First-principles data

Task: estimate the GGA-PBEsol result for monoclinic (P21/c) Hf0.25Zr0.75O2 with Gd on 6.25% of the cation sites and compensating vacancies on 1.56% of the O sites (stress-free, one quasi-random Zr23Hf7Gd2O63 cell).
Answer: εr^S (static, mean) 19.8, minimum principal value of the static relative permittivity tensor at fixed strain 16.7, intermediate principal component of the static permittivity tensor (clamped) 20.4 and largest principal low-frequency dielectric constant, clamped (fixed strain) 22.2

Q: What does r²SCAN give for polar orthorhombic (Pca21) Hf0.5Zr0.5O2 with La on 12.5% of the cation sites and F on 6.25% of the anion sites (stress-free, one quasi-random Hf14Zr14La4O60F4 cell)?
A: The εr^S (static, mean) is 24.8, the εaa(0) at fixed strain, a being the long axis is 21.2, the clamped static relative permittivity along b is 25.8 and the polar-axis (c) static dielectric constant, strain-clamped is 27.4.

Task: estimate the GGA-PBEsol result for polar o-HfO₂ (Pca21) with 12.5% La on the cation sublattice, 3.12% compensating vacancies on the O sublattice and sequential dopant filling of neighboring cation planes normal to the a axis (Hf₂₈La₄O₆₂ supercell, cell shape and volume relaxed to zero stress).
Answer: εr^S (static, mean) 25.0, εaa(0) at fixed strain, a being the long axis 21.6, clamped static relative permittivity along b 26.8 and polar-axis (c) static dielectric constant, strain-clamped 26.5

Task: estimate the r2SCAN+rVV10 with PBEsol's Born charges and ε∞ result for a BaTiO₃/CaTiO₃ superlattice (perovskite structure, (111) orientation) (1 and 1 cation planes in turn, stress-free, space group R3, pseudocubic axes a ≤ b ≤ c, single domain at 0 K and fixed strain) (remark: this method missed its lab check; the cell is polar, so this may be a frozen ferroelectric's response).
Answer: average total (electronic + ionic) dielectric constant 57.0, static permittivity ε⊥ perpendicular to the layers 63.6, static κ along the a axis 57.0, static permittivity εb 57.0 and total (ionic + electronic) dielectric constant in the c direction 57.0

Task: estimate the LDA result for Hf₀.₅Zr₀.₅O₂ (polar orthorhombic, No. 29) doped with Al and P on 6.25% and 6.25% of the cation sites respectively (fully relaxed Hf₁₄Zr₁₄Al₂P₂O₆₄ supercell, one special quasi-random structure).
Answer: εr^S (static, mean) 23.2, εaa(0) at fixed strain, a being the long axis 19.6, clamped static relative permittivity along b 24.1 and polar-axis (c) static dielectric constant, strain-clamped 25.9